Simulation summary

MS0 predicts that tetragonal As5 Ga1 In4 (I-4) (remark: doubtful: it includes the strain energy of another functional's geometry) has a ΔEf of -0.28 eV/atom. optB86b-vdW predicts that trigonal C1 N2 O2 Y2 (P-3m1) (remark: doubtful: it includes the strain energy of another functional's geometry) has a ΔEf of -2.38 eV/atom. rVV10 predicts that a 2D sheet of rhombohedral Br1 H1 Hf1 Se1 (R3m) (number of layers: 1) has a ΔEf of -1.10 eV/atom. BEEF-vdW predicts that tetragonal Cl6 Po1 Rb2 (I4/m) (remark: doubtful: it includes the strain energy of another functional's geometry) has a ΔEf of -1.52 eV/atom. mBEEF predicts that hexagonal N2 P1 W3 (P-62c) has a ΔEf of 0.18 eV/atom. MACE-MPA-0 (machine-learned potential) gives Hf3CdHg2Ga6 (C2/m) a ΔEf of -0.24 eV/atom. SevenNet-0 (machine-learned potential) gives monoclinic Ni10 Ta1 Ti1 (C2/m) a ΔEf of -0.30 eV/atom. r2SCAN+rVV10 gives monoclinic Co2 Ge4 Zr3 (C2/m) (remark: doubtful: it includes the strain energy of another functional's geometry) a ΔEf of -0.65 eV/atom. r²SCAN gives Sc5InGaN7 (R3m) a ΔEf of -1.58 eV/atom. r²SCAN gives trigonal Mg2 O8 Sb2 Sr1 (P-3) a ΔEf of -2.19 eV/atom. HSE06 predicts that rhombohedral Hg1 Mg3 Se3 Te1 (R3m) has a ΔEf of -1.05 eV/atom. PBEsol gives monoclinic Ba1 Pd4 Sr3 Te4 (C2) a ΔEf of -1.13 eV/atom. PBEsol predicts that monoclinic Cu4 Hg2 S1 Se1 Sn2 Te6 (Cm) has a ΔEf of -0.15 eV/atom. vdW-DF-C09 gives SrAg5In (I-4m2) (remark: doubtful: it includes the strain energy of another functional's geometry) a ΔEf of -0.21 eV/atom. rSCAN predicts that PbTa2V2O11 (R-3m) (remark: doubtful: it includes the strain energy of another functional's geometry) has a ΔEf of -2.70 eV/atom. r²SCAN gives orthorhombic Ac2 Cs1 F7 (Cmmm) a ΔEf of -4.14 eV/atom. LDA gives tetragonal Ba1 Ir1 Zr1 (P4/nmm) (remark: doubtful: it includes the strain energy of another functional's geometry) a ΔEf of -0.49 eV/atom. PBEsol predicts that orthorhombic Nb1 Ta1 W6 (Imm2) has a ΔEf of -0.08 eV/atom. PET-OMat-S+D3(BJ) (machine-learned potential) predicts that Au2N4TeSe (P1) (remark: doubtful: it relaxed to a cell whose proportions differ from the given one's by over 8%) has a ΔEf of -0.03 eV/atom. r2SCAN+rVV10 gives rhombohedral Al1 Ga2 In3 N6 (R3) a ΔEf of -0.50 eV/atom. LDA gives orthorhombic Al2 Ru1 (Fddd) (remark: doubtful: it includes the strain energy of another functional's geometry) a ΔEf of -0.69 eV/atom. AM05 predicts that orthorhombic Fe1 P1 V1 (Pnma) (remark: doubtful: it includes the strain energy of another functional's geometry) has a ΔEf of -0.97 eV/atom. PBEsol gives tetragonal Ca4 Mg5 Sc1 (P4/mmm) a ΔEf of -0.06 eV/atom. PBEsol predicts that Sr2NiCu3Si2 (P3m1) has a ΔEf of -0.36 eV/atom.